Simulation summary

Y3Cu4Si2 (C2/m) by PBEsol => near-Fermi-level density of states (DOS, window half-width ≈ 0.4 eV) 0.504 states/eV per atom
MoNbN$_{2}$ (P6$_{3}$/mmc, #194), (11$\bar{2}$0) slab, 4.3 Å film by LDA => calculated energy band gap 0.00 eV
AlMnSi (P4/nmm, #129), (100) slab, 9.5 Å film by SevenNet-l3i5 (machine-learned potential) => specific surface energy 1.79 J/m2
Co$_{3}$Fe (P4/nmm, #129), neutral cobalt-site vacancy (V$_\text{Co}$) (next to 9 Co and 5 Fe), 32-atom cell by r2SCAN => near-Fermi-level density of states (DOS, window half-width ≈ 0.4 eV) 0.716 states/eV per atom, electron spin polarization in an energy window around E$_{F}$ -64.33 %, total spin moment per cell 66.64 μB, largest atomic spin magnetic moment 3.064 μB
CaMgCu4Si2Se6Te2 (Cm) by LDA => m$_{e}$* 0.12 mₑ
MgBaAsF, (100) film, about 11 Å thick (on the ordered crystal's own axes), with Sb for the outermost As by PBEsol => IP 3.47 eV
cadmium indate (I4$_{1}$/amd, #141), ruthenium dopant on an indium site (Ru$_\text{In}$), 1 in 8 by r2SCAN => lattice constant a 6.475 Å, lattice parameter c 9.168 Å, average distance from the dopant site to its 6 nearest neighbors 2.080 Å, per-atom volume change ΔV/V$_{0}$ -1.282 %
CoNbGe (F$\bar{4}$3m, #216), neutral niobium-site vacancy (V$_\text{Nb}$), 48-atom cell by r2SCAN => total spin moment per cell 1 μB, largest atomic spin magnetic moment 0.447 μB
Ca$_{3}$SiN$_{3}$ (R$\bar{3}$, #148) by PBEsol => volume per atom 15.2 A^3/atom
BiAu$_{2}$In (Pmmn, #59), cadmium dopant on an indium site (Cd$_\text{In}$), 1 in 8 by vdW-DF-C09 (remark: doubtful: it includes the strain energy of another functional's geometry) => energy of substitution 0.33 eV
LaMgSi$_{2}$ (I4$_{1}$/amd, #141), (110) slab, 6.0 Å film by r2SCAN => near-Fermi-level density of states (DOS, window half-width ≈ 0.2 eV) 0.494 states/eV per atom
CsKCd2Sb2 (P-3m1), (11-20) surface, 9.6 Å film by HSE06 => electron affinity 2.61 eV
Ta2Ni3 (P4/nmm), (110) surface, 4.4 Å film by r²SCAN+rVV10 => electron work function 4.69 eV
Sn$_{2}$Ca$_{4}$S$_{3}$O$_{5}$ (Pm, #6) by LDA (remark: doubtful) => harmonic mean of the directional hole effective masses 0.742 mₑ
Ga$_{5}$PAs$_{3}$Sb (R3m, #160), silicon dopant on an arsenic site (Si$_\text{As}$) (site 1 of 3), 1 in 12 by PBEsol => energy of substitution 0.83 eV
Pd$_{4}$Sc$_{5}$Si$_{6}$ (C2/m, #12), neutral silicon-site vacancy (V$_\text{Si}$) (next to 2 Pd, 6 Sc and 1 Si), 30-atom cell by HISS => near-Fermi-level density of states (DOS, window half-width ≈ 0.4 eV) 0.323 states/eV per atom
PtPdFe$_{4}$B$_{4}$ (P4/m, #83) by HSE06 => magnetic moment 1.24 μ_B/atom
AlZn$_{2}$CaSi (I$\bar{4}$m2, #119) by PBEsol => wavenumber of the lowest-lying optical phonon at the Brillouin zone centre (negative if imaginary) 103.9 cm-1
WZn$_{2}$MnO$_{6}$ (R3, #146), neutral manganese-on-zinc antisite defect (Mn$_\text{Zn}$) (6-fold site), 40-atom cell, from the pure elements by PBEsol (remark: not the ground state) => energy of formation 0.18 eV
Pd2AgSn4 (R-3m), (10-11) surface, 7.5 Å film by HSE06 (remark: doubtful: it includes the strain energy of another functional's geometry) => specific surface energy 0.65 J/m2
AlMg$_{2}$NaS$_{4}$ (I$\bar{4}$2m, #121) by PBEsol => G$_{H}$ 13.84 GPa, isotropic Young's modulus in the Voigt–Reuss–Hill (VRH) scheme 37.69 GPa, C11 83.26 GPa, C12 42.13 GPa, C13 45.40 GPa, C33 40.36 GPa
ordered Hf$_{0.6}$Zr$_{0.4}$C (I4/mmm, #139), (110) slab, 6.9 Å film by r2SCAN => ⟨d$_{NN}$⟩ 2.273 Å, slab thickness between the outermost nuclei 4.628 Å, shortest interatomic distance 2.228 Å
AuBaGe$_{2}$ (Cmcm, #63), (001) slab, 6.7 Å film by PBEsol => specific surface energy 0.86 J/m2
GaTi$_{3}$C (P4/mbm, #127), (100) slab, 11.6 Å film by HSE06 (remark: doubtful: it includes the strain energy of another functional's geometry) => specific surface energy 2.43 J/m2
Sn$_{6}$AuCo (R$\bar{3}$, #148), platinum dopant on a gold site (Pt$_\text{Au}$), 1 in 4 by optB88-vdW => near-Fermi-level density of states (DOS, window half-width ≈ 0.4 eV) 0.572 states/eV per atom
VCsSe$_{3}$ (C222$_{1}$, #20) by HSE06 => calculated energy band gap 0.00 eV
Ta3NbNi2Si4 (Cm) by LDA => near-Fermi-level density of states (DOS, window half-width ≈ 0.4 eV) 0.309 states/eV per atom
FeRuZrSc (F$\bar{4}$3m, #216), (110) slab, 8.9 Å film by HSE06 => calculated energy band gap 0.00 eV
InRh$_{4}$TiMg$_{2}$ (P4/mmm, #123) by BLYP => near-Fermi-level density of states (DOS, window half-width ≈ 0.4 eV) 0.292 states/eV per atom
Ir$_{3}$Ru (P$\bar{6}$m2, #187), platinum dopant on an iridium site (Pt$_\text{Ir}$) (next to 12 Ir), 1 in 27 by PET-MAD-S 1.6 (machine-learned potential) => energy of substitution 0.20 eV
cadmium selenide (Fm$\bar{3}$m, #225), erbium dopant on a cadmium site (Er$_\text{Cd}$), 1 in 16 by PBEsol => lattice constant a 5.646 Å, average distance from the dopant site to its 6 nearest neighbors 2.859 Å, per-atom volume change ΔV/V$_{0}$ 0.979 %
YbMgSn (P31m), neutral Yb-on-Mg antisite, 27-atom cell, from the pure elements by PBEsol => energy of formation 0.22 eV